DFT results

PBEsol gives K3HF2 (P-3m1) a ΔEf of -1.89 eV atom⁻¹.
MACE-MPA-0 (machine-learned potential) gives AgCd₂GaSe₄ (I-42m, #121) a ΔEf of -0.55 eV atom⁻¹.
r2SCAN predicts that Mg₂Hg₂Se₃Te (P3m1, #156) has a min. optical phonon freq. at Γ (imag. as negative) of 18.24 cm⁻¹.
HSE06 gives ZrNbAs (I4/mmm, #139) (at the lattice parameters of ZrNbSb) a calculated band gap Eg of 0.00 eV.